Calculated properties

Task: estimate the r2SCAN result for a 2D sheet of GST124 (remark: doubtful).
Answer: ionization potential 5.2 eV